Calculated properties

Within RPBE on rescaled r²SCAN geometries, O at a vacancy trap on the Ni sublattice of trigonal Ni$_2$Al$_3$ [P$\bar{3}$m1, No. 164] (oxygen with 4 Al in its first coordination shell) (remark: not checked against measurements) is found to have an interstitial O–vacancy binding energy without zero-point correction (positive = attractive) of 0.95 eV and an E$_b$(O–vacancy) for interstitial O (positive = bound, incl. r²SCAN ZPE) of 0.96 eV.
O at a vacancy trap on the Ni sublattice of cubic Ni$_3$Al [Pm$\bar{3}$m, No. 221] (oxygen with 4 Ni in its first coordination shell) was studied in PBEsol on rescaled r²SCAN geometries (remark: not checked against measurements; run without spin, though r2SCAN would give the crystal moments), where its interstitial O–vacancy binding energy without zero-point correction (positive = attractive) equals 1.35 eV and its E$_b$(O–vacancy) for interstitial O (positive = bound, incl. r²SCAN ZPE) equals 1.37 eV.
O at a vacancy trap on the Ti sublattice of hexagonal Ti$_5$Si$_3$ [P6$_3$/mcm, No. 193] (energetically preferred Ti site, 5 Ti in the coordination shell of O) was studied in r2SCAN meta-GGA (remark: not checked against measurements; includes the vacancy's move to another kind of site; a site further from the vacancy may bind it more), where its interstitial O–vacancy binding energy without zero-point correction (positive = attractive) equals -0.60 eV and its interstitial O–vacancy binding energy including zero-point energy (positive = attractive) equals -0.60 eV.
O at a vacancy trap on the Al sublattice of cubic IrAl [Pm$\bar{3}$m, No. 221] (4 Al and 1 Ir neighbouring O, after migration of one Ir from its own sublattice to that of Al) was studied in r2SCAN meta-GGA (remark: not checked against measurements; the real crystal is probably full of vacancies, unlike this ideal one), where its interstitial O–vacancy binding energy without zero-point correction (positive = attractive) equals 0.53 eV and its interstitial O–vacancy binding energy including zero-point energy (positive = attractive) equals 0.56 eV.
Within PBEsol on rescaled r²SCAN geometries, O bound to a monovacancy in hexagonal Ru [P6$_3$/mmc, No. 194] (oxygen with 3 Ru in its first coordination shell) (remark: not checked against measurements) is found to have an interstitial O–vacancy binding energy without zero-point correction (positive = attractive) of 2.75 eV and an E$_b$(O–vacancy) for interstitial O (positive = bound, incl. r²SCAN ZPE) of 2.79 eV.
Within RPBE on rescaled r²SCAN geometries, O at a vacancy trap on the Si sublattice of hexagonal Pd$_2$Si [P$\bar{6}$2m, No. 189] (the lowest of the inequivalent Si sites, O next to 1 Si, host Si displaced off the lattice sites) (remark: not checked against measurements) is found to have an interstitial O–vacancy binding energy without zero-point correction (positive = attractive) of 0.56 eV and an E$_b$(O–vacancy) for interstitial O (positive = bound, incl. r²SCAN ZPE) of 0.57 eV.
Within r²SCAN on rescaled RPBE geometries, O bound to a monovacancy in cubic Ni [Fm$\bar{3}$m, No. 225] (FM order, CN(O–Ni) = 4) (remark: not checked against measurements; this functional tends to overestimate metals' moments) is found to have an interstitial O–vacancy binding energy without zero-point correction (positive = attractive) of 1.49 eV and an E$_{bind}$ of the O interstitial to the vacancy (positive if bound, ZPVE calculated with RPBE) of 1.51 eV.
O at a vacancy trap on the Co sublattice of cubic CoSi [P2$_1$3, No. 198] (O adjacent to 2 Si and 1 Co) was studied in r2SCAN meta-GGA (remark: not checked against measurements), where its interstitial O–vacancy binding energy without zero-point correction (positive = attractive) equals 1.71 eV and its interstitial O–vacancy binding energy including zero-point energy (positive = attractive) equals 1.73 eV.
Within r²SCAN+rVV10 on rescaled r²SCAN geometries, O at a vacancy trap on the Si sublattice of orthorhombic IrSi [Pnma, No. 62] (O adjacent to 2 Si and 1 Ir) (remark: not checked against measurements) is found to have an interstitial O–vacancy binding energy without zero-point correction (positive = attractive) of 1.27 eV and an E$_b$(O–vacancy) for interstitial O (positive = bound, incl. r²SCAN ZPE) of 1.29 eV.
Within r2SCAN meta-GGA, O bound to a monovacancy in cubic Pt [Fm$\bar{3}$m, No. 225] (oxygen with 3 Pt in its first coordination shell) (remark: not checked against measurements; run without spin, though r2SCAN would give the crystal moments) is found to have an interstitial O–vacancy binding energy without zero-point correction (positive = attractive) of 0.99 eV and an interstitial O–vacancy binding energy including zero-point energy (positive = attractive) of 1.00 eV.
Within r2SCAN meta-GGA, O at a vacancy trap on the N sublattice of tetragonal Ti$_2$N [P4$_2$/mnm, No. 136] (oxygen with 6 Ti in its first coordination shell) (remark: not checked against measurements) is found to have an interstitial O–vacancy binding energy without zero-point correction (positive = attractive) of 1.69 eV and an interstitial O–vacancy binding energy including zero-point energy (positive = attractive) of 1.68 eV.
O at a vacancy trap on the Al sublattice of cubic RuAl [Pm$\bar{3}$m, No. 221] (2 Al and 2 Ru neighbouring O, after migration of one Ru from its own sublattice to that of Al) was studied in r²SCAN+rVV10 on rescaled r²SCAN geometries (remark: not checked against measurements; the lone vacancy reconstructs, with one Ru atom moved from its own site to a site of Al), where its interstitial O–vacancy binding energy without zero-point correction (positive = attractive) equals 0.85 eV and its E$_b$(O–vacancy) for interstitial O (positive = bound, incl. r²SCAN ZPE) equals 0.87 eV.
O at a vacancy trap on the Sc sublattice of cubic ScAl [Pm$\bar{3}$m, No. 221] (O adjacent to 2 Al and 3 Sc) was studied in r2SCAN meta-GGA (remark: not checked against measurements; a site further from the vacancy may bind it more), where its interstitial O–vacancy binding energy without zero-point correction (positive = attractive) equals -0.02 eV and its interstitial O–vacancy binding energy including zero-point energy (positive = attractive) equals -0.02 eV.
Within PBEsol on rescaled RPBE geometries, O bound to a monovacancy in hexagonal Co [P6$_3$/mmc, No. 194] (FM order, CN(O–Co) = 5) (remark: not checked against measurements) is found to have an interstitial O–vacancy binding energy without zero-point correction (positive = attractive) of 1.19 eV and an E$_{bind}$ of the O interstitial to the vacancy (positive if bound, ZPVE calculated with RPBE) of 1.20 eV.
O bound to a monovacancy in cubic Rh [Fm$\bar{3}$m, No. 225] (oxygen with 3 Rh in its first coordination shell) was studied in RPBE on rescaled r²SCAN geometries (remark: not checked against measurements), where its interstitial O–vacancy binding energy without zero-point correction (positive = attractive) equals 1.51 eV and its E$_b$(O–vacancy) for interstitial O (positive = bound, incl. r²SCAN ZPE) equals 1.55 eV.
Within PBEsol on rescaled r²SCAN geometries, O at a vacancy trap on the Si sublattice of orthorhombic RhSi [Pnma, No. 62] (O adjacent to 2 Si and 1 Rh) (remark: not checked against measurements) is found to have an interstitial O–vacancy binding energy without zero-point correction (positive = attractive) of 1.70 eV and an E$_b$(O–vacancy) for interstitial O (positive = bound, incl. r²SCAN ZPE) of 1.72 eV.
Within r²SCAN+rVV10 on rescaled r²SCAN geometries, O at a vacancy trap on the Cu sublattice of tetragonal CuAl$_2$ [I4/mcm, No. 140] (oxygen with 4 Al in its first coordination shell) (remark: not checked against measurements) is found to have an interstitial O–vacancy binding energy without zero-point correction (positive = attractive) of 0.12 eV and an E$_b$(O–vacancy) for interstitial O (positive = bound, incl. r²SCAN ZPE) of 0.12 eV.
Within RPBE on rescaled r²SCAN geometries, O bound to a monovacancy in hexagonal Hf [P6$_3$/mmc, No. 194] (oxygen with 5 Hf in its first coordination shell) (remark: not checked against measurements; a site further from the vacancy may bind it more) is found to have an interstitial O–vacancy binding energy without zero-point correction (positive = attractive) of 0.14 eV and an E$_b$(O–vacancy) for interstitial O (positive = bound, incl. r²SCAN ZPE) of 0.14 eV.
O trapped at a vacancy in Os [P63/mmc] (O next to 3 Os) was studied in PBEsol on rescaled r²SCAN geometries (remark: not checked against measurements), where its interstitial O–vacancy binding energy without zero-point correction (positive = attractive) equals 3.68 eV and its E$_b$(O–vacancy) for interstitial O (positive = bound, incl. r²SCAN ZPE) equals 3.71 eV.
Within RPBE on rescaled r²SCAN geometries, O trapped at a vacancy of W in WC [P-6m2] (O next to 5 W and 1 C, host C displaced off the lattice sites) (remark: not checked against measurements) is found to have an interstitial O–vacancy binding energy without zero-point correction (positive = attractive) of 4.03 eV and an E$_b$(O–vacancy) for interstitial O (positive = bound, incl. r²SCAN ZPE) of 4.08 eV.
O at a vacancy trap on the Al sublattice of cubic CoAl [Pm$\bar{3}$m, No. 221] (O surrounded by 1 Co and 4 Al, one Co atom transferred from the Co to the Al sublattice) was studied in PBEsol on rescaled r²SCAN geometries (remark: not checked against measurements; run without spin, though r2SCAN would give the crystal moments; run without spin, though it lies lower with spin), where its interstitial O–vacancy binding energy without zero-point correction (positive = attractive) equals 2.02 eV and its E$_b$(O–vacancy) for interstitial O (positive = bound, incl. r²SCAN ZPE) equals 2.01 eV.
O at a vacancy trap on the Si sublattice of orthorhombic TiSi$_2$ [Cmcm, No. 63] (energetically preferred Si site, 1 Si and 2 Ti in the coordination shell of O) was studied in PBEsol on rescaled r²SCAN geometries (remark: not checked against measurements), where its interstitial O–vacancy binding energy without zero-point correction (positive = attractive) equals 1.16 eV and its E$_b$(O–vacancy) for interstitial O (positive = bound, incl. r²SCAN ZPE) equals 1.18 eV.
Within r2SCAN meta-GGA, O at a vacancy trap on the Ti sublattice of tetragonal TiAl [P4/mmm, No. 123] (O adjacent to 2 Al and 3 Ti) (remark: not checked against measurements; run without spin, though r2SCAN would give the crystal moments) is found to have an interstitial O–vacancy binding energy without zero-point correction (positive = attractive) of 0.50 eV and an interstitial O–vacancy binding energy including zero-point energy (positive = attractive) of 0.52 eV.
Within r2SCAN meta-GGA, O trapped at a vacancy of B in TiB2 [P6/mmm] (O next to 1 B) (remark: not checked against measurements) is found to have an interstitial O–vacancy binding energy without zero-point correction (positive = attractive) of 3.23 eV and an interstitial O–vacancy binding energy including zero-point energy (positive = attractive) of 3.27 eV.
O at a vacancy trap on the Ta sublattice of hexagonal TaN [P$\bar{6}$m2, No. 187] (O adjacent to 2 Ta and 4 N) was studied in RPBE on rescaled r²SCAN geometries (remark: not checked against measurements), where its interstitial O–vacancy binding energy without zero-point correction (positive = attractive) equals 1.16 eV and its E$_b$(O–vacancy) for interstitial O (positive = bound, incl. r²SCAN ZPE) equals 1.18 eV.
Within r2SCAN meta-GGA, O at a vacancy trap on the Ti sublattice of tetragonal TiAlN$_2$ [I4$_1$/amd, No. 141] (O next to 1 N and 1 Al, one Al atom moved from its own site to a site of Ti, host N displaced off the lattice sites) (remark: not checked against measurements; a site further from the vacancy may bind it more; the lone vacancy reconstructs, with one Al atom moved from its own site to a site of Ti) is found to have an interstitial O–vacancy binding energy without zero-point correction (positive = attractive) of -0.07 eV and an interstitial O–vacancy binding energy including zero-point energy (positive = attractive) of -0.08 eV.
O trapped at a vacancy of Ni in Ni3Si [Pm-3m] (O next to 1 Si and 2 Ni) was studied in r²SCAN+rVV10 on rescaled r²SCAN geometries (remark: not checked against measurements), where its interstitial O–vacancy binding energy without zero-point correction (positive = attractive) equals 1.50 eV and its E$_b$(O–vacancy) for interstitial O (positive = bound, incl. r²SCAN ZPE) equals 1.54 eV.
O at a vacancy trap on the Ru sublattice of cubic RuSi [Pm$\bar{3}$m, No. 221] (O adjacent to 2 Si and 1 Ru) was studied in RPBE on rescaled r²SCAN geometries (remark: not checked against measurements), where its interstitial O–vacancy binding energy without zero-point correction (positive = attractive) equals 2.42 eV and its E$_b$(O–vacancy) for interstitial O (positive = bound, incl. r²SCAN ZPE) equals 2.40 eV.
O at a vacancy trap on the Al sublattice of cubic Mo$_3$Al [Pm$\bar{3}$n, No. 223] (oxygen with 4 Mo in its first coordination shell) was studied in r²SCAN+rVV10 on rescaled r²SCAN geometries (remark: not checked against measurements), where its interstitial O–vacancy binding energy without zero-point correction (positive = attractive) equals 1.77 eV and its E$_b$(O–vacancy) for interstitial O (positive = bound, incl. r²SCAN ZPE) equals 1.80 eV.